Simulation summary

a Mo vacancy near the interface of h-BN on monolayer MoS2 (depth 3.1 Å in the MoS2 monolayer from interface 2, 6 S neighbours) was studied in TASK (remark: one site in one model; one charge is only metastable; the carrier is trapped on other atoms nearby; not converged with the cell's size; a broken-symmetry spin state; the same calculation in HSE06 missed its lab check), where its transition level above valence band of monolayer MoS2 (+2/+1) equals -0.44 eV and its transition level above valence band of monolayer MoS2 (+1/0) equals -0.03 eV.
Within r2SCAN+rVV10, V_O near the a-HfO2/1L-MoS2 interface (z = 4.2 Å into a-HfO2 (z = 0 at interface 1), bonding neighbors: 3 Hf) (remark: one site in one model; one charge is only metastable; the same calculation in HSE06 missed its lab check) is found to have a transition level above valence band of monolayer MoS2 (+1/0) of 2.34 eV.
Within HISS, an S vacancy with added 2 F near the interface of amorphous SiO2 on monolayer MoS2 (interface 1, 1.5 Å deep in the monolayer MoS2) (remark: one site in one model; a nearby site is lower; a lower state of another sort isn't counted; the same calculation in HSE06 missed its lab check) is found to have a transition level above valence band of monolayer MoS2 (+2/0) of 0.12 eV.